wurtzite gallium nitride [P6_3mc, No. 186], F_N–H_i, total magnetic moment 0 μB for q = +3 and 1 μB for q = +2
functional: HISS + one-dimensional multiphonon theory with HSE06 coupling
remark: one charge is never the lowest (negative U); the pair isn't bound at some charges; one vibration describes it poorly; from an extrapolated curve; near or past the s-wave limit, so it only shows fast capture; such values missed their lab check badly, and real capture can be far faster
direct multiphonon capture cross-section at 300 K (electron capture at charge +3): 2.2e-11 cm²

β-silicon nitride, Mg_Si–H_i, total magnetic moment 1 μB for q = -2 and 0 μB for q = -3
functional: HSE06 + one-dimensional multiphonon theory
remark: one charge is never the lowest (negative U); it has rearranged away from the named sites; the pair isn't bound at some charges; one vibration describes it poorly; from an extrapolated curve; other routes probably dominate; such values missed their lab check badly, and real capture can be far faster
direct multiphonon capture cross-section at 300 K (hole capture at charge -3): 4.3e-19 cm²
direct multiphonon capture cross-section at 150 K (hole capture at charge -3): 7.4e-19 cm²
direct multiphonon capture cross-section at 450 K (hole capture at charge -3): 4.2e-19 cm²
direct multiphonon capture coefficient at 300 K (hole capture at charge -3): 4.9e-12 cm³/s
activation energy of the capture cross-section near 300 K (hole capture at charge -3): -0.01 eV

anatase titanium dioxide, Zn_Ti, total magnetic moment 2 μB for q = +2 and 1 μB for q = +1
functional: r²SCAN + one-dimensional multiphonon theory with HSE06 coupling
remark: the same atoms are lower as another defect; one charge would lose its carrier to a band; the host also self-traps holes; from an extrapolated curve; such values missed their lab check badly, and real capture can be far faster
direct multiphonon capture cross-section at 300 K (hole capture at charge +1): 1.1e-17 cm²

4H-silicon carbide, C_Si–F_C, hexagonal Si site plus cubic (k) C site, M(q = +1) = 0 μ_B, M(q = 0) = 1 μ_B
functional: DD-r²SCAN + one-dimensional multiphonon theory with HSE06 coupling
remark: may be a broken-symmetry spin state; the carrier changes its orbital on the way; one vibration describes it poorly; from an extrapolated curve; such values missed their lab check badly, and real capture can be far faster
direct multiphonon capture cross-section at 300 K (hole capture at charge 0): 1.3e-19 cm²

alpha-quartz silica [P3_221, No. 154], Zr_Si–Zr_Si, net magnetization 0 μB (q = 0), 1 μB (q = -1), metastable geometry for q = -1
functional: r²SCAN + one-dimensional multiphonon theory with HSE06 coupling
remark: the same atoms are lower as another defect; the pair isn't bound at some charges; one vibration describes it poorly; such values missed their lab check badly, and real capture can be far faster
direct multiphonon capture cross-section at 300 K (electron capture at charge 0): 2.6e-19 cm²

diamond cubic silicon [Fd-3m, No. 227], In_Si–Ni_i, total magnetic moment 0 μB for q = +1 and 1 μB for q = 0
functional: HSE06 + one-dimensional multiphonon theory
remark: such values missed their lab check badly, and real capture can be far faster
direct multiphonon capture cross-section at 300 K (hole capture at charge 0): 1.4e-14 cm²
direct multiphonon capture cross-section at 150 K (hole capture at charge 0): 2.5e-14 cm²
direct multiphonon capture cross-section at 450 K (hole capture at charge 0): 9.6e-15 cm²
direct multiphonon capture coefficient at 300 K (hole capture at charge 0): 2.2e-07 cm³/s
activation energy of the capture cross-section near 300 K (hole capture at charge 0): -0.02 eV

HfZrO4 [Pc], Y on Zr's site next to interstitial H, net spin 0 μB at charge 0 and 1 μB at charge -1
functional: HSE06 + one-dimensional multiphonon theory
remark: one charge is never the lowest (negative U); from an extrapolated curve; such values missed their lab check badly, and real capture can be far faster
direct multiphonon capture cross-section at 300 K (electron capture at charge 0): 1.2e-16 cm²
direct multiphonon capture cross-section at 150 K (electron capture at charge 0): 1.7e-17 cm²
direct multiphonon capture cross-section at 450 K (electron capture at charge 0): 3.7e-16 cm²
direct multiphonon capture coefficient at 300 K (electron capture at charge 0): 1e-09 cm³/s
activation energy of the capture cross-section near 300 K (electron capture at charge 0): 0.08 eV

monoclinic hafnium oxide, N_O–V_O, O sites with 4 Hf ligands, mean bond length 2.20 Å, and 4 Hf ligands, mean bond length 2.20 Å, net spin moment 0 μB when the charge is -1 and 1 μB when it is -2, metastable geometry at charge -2
functional: HISS + one-dimensional multiphonon theory with HSE06 coupling
remark: the pair isn't bound at some charges; such values missed their lab check badly, and real capture can be far faster
direct multiphonon capture cross-section at 300 K (electron capture at charge -1): 4e-18 cm²